Computed values

crystal, system, method, remark, shortest Si-Si bond distance [Å], length of the longest silicon–silicon bond [Å], substrate–adsorbate bond distance d(Si–C) [Å]
"Cl/Si(100)-(2×1) (1 ML, one Cl per dimer atom)", "surface Si atom (bonded to 3 Si, and to C of the adsorbate; 1.8 Å below the adsorbate-free surface's top heavy atom) beside reacted 3-hexyne (turned into C6H10Cl (with Cl from the slab, on Si)), coverage 0.85 × 10¹⁴ cm⁻²", r²SCAN+rVV10, other products may be lower, 2.37, 2.43, 1.88